Computed values

- Al2CuSiBS7 (P31): r²SCAN shear modulus μ 26 GPa, Young's modulus E 65 GPa
- GaIn3N4 (I-42m): r²SCAN shear modulus μ 66 GPa, Young's modulus E 172 GPa